Computed values

Compound & Symmetry & Method & Result \\
\hline
Ag5Al7 & Pm & r²SCAN & number of 4d electrons per silver atom in filled states 9.7; normalized first moment of the occupied Ag 4d projected density of states about EF -5.76 eV; number of 3p electrons per aluminum atom in filled states 2.3; normalized first moment of the occupied Al 3p projected density of states about EF -4.25 eV \\
La3PdN & P2/m & r2SCAN+rVV10 & number of 5d electrons per lanthanum atom in filled states 1.9; normalized first moment of the occupied La 5d projected density of states about EF -1.86 eV; number of 4f electrons per lanthanum atom in filled states 0.2; normalized first moment of the occupied La 4f projected density of states about EF -2.01 eV; number of 4d electrons per palladium atom in filled states 9.2; normalized first moment of the occupied Pd 4d projected density of states about EF -3.31 eV \\
Ag2CdGeS4 & Pna21 & r²SCAN & number of 4d electrons per silver atom in filled states 9.8; centroid of the occupied Ag 4d PDOS (E_VBM = 0) -2.82 eV; number of 4d electrons per cadmium atom in filled states 10; centroid of the occupied Cd 4d PDOS (E_VBM = 0) -8.17 eV; number of 4s electrons per germanium atom in filled states 1.2; centroid of the occupied Ge 4s PDOS (E_VBM = 0) -10.43 eV \\
Ga5 Mn1 Sc3 & #38 & r²SCAN & number of 4p electrons per gallium atom in filled states 2.5; normalized first moment of the occupied Ga 4p projected density of states about EF -3.24 eV \\